Calculated properties

compound & symmetry & case & method & remark & result \\
\hline
Ta3CN2 & Amm2 & (010) surface, 4.6 Å film & WC & - & average DOS within approximately ±0.2 eV of the Fermi level 1.004 states/eV per atom \\
GeSiO$_4$ & Cmmm & N$_{\mathrm{O}}$ defect (next to 2 Ge and 1 Si), substituted fraction x = 1/16 & DFT (PBE) & - & calculated largest eigenvalue gap in the neighborhood of the Fermi level 1.836 eV; calculated energy gap between occupied and unoccupied states 0.579 eV \\
cadmium zinc oxide (CdZnO$_2$) & P3m1 & v$_{\mathrm{Cd}}$ (q = 0) defect (site 2 of 3), periodic cell with 36 atoms & DFT (PBEsol) & doubtful: the moment doesn't fit the electron count, so bands are partly filled on this k-mesh & total magnetization of the cell 1.747 Bohr magnetons; max. atomic spin moment m$_s$ 0.324 Bohr magnetons \\
lanthanum titanium tantalum oxide (LaTiTaO$_6$) & P312 & - & MACE-MPA-0 (machine-learned potential) & - & formation energy -3.4 eV atom⁻¹ \\
Si$_3$C & Imm2 & - & revPBE & - & average DOS within approximately ±0.4 eV of the Fermi level 0.121 states/eV per atom \\
(11-20)-oriented Al$_2$PAs surface & P3m1 & film 9.9 angstroms in thickness & PBE+D2 & - & calculated band gap 1.7 eV \\
4H-lead iodide & - & sheet, 3 layers thick & r2SCAN+D3(BJ) & - & CBM depth below vacuum 3.7 eV \\
cadmium manganese oxide (Cd$_2$Mn$_3$O$_8$) & P6$_3$mc & F$_{\mathrm{O}}$ defect (next to 3 Mn), substituted fraction x = 1/16 & PBEsol+U & - & total magnetization of the cell 19 Bohr magnetons; max. atomic spin moment m$_s$ 3.853 Bohr magnetons \\
TiSi & Fm-3m & (110) surface, 9.0 Å film & DFT (PBEsol) & - & average DOS within approximately ±0.2 eV of the Fermi level 0.713 states/eV per atom \\
Mg$_2$SnGeO$_6$ & R3 & - & HSE06@PBE & - & calculated largest eigenvalue gap in the neighborhood of the Fermi level 4.887 eV; calculated energy gap between occupied and unoccupied states 4.887 eV \\
(0001)-oriented C40 tantalum disilicide surface & P6$_2$22 & film 10.9 angstroms in thickness & DFT-LDA & - & specific surface energy 2.7 J/m2 \\
scandium indium gallium nitride (Sc$_4$InGa$_3$N$_8$) & P2/m & - & DFT (PBEsol) & doubtful & hole effective mass (harmonic mean over directions) 0.287 m_0 \\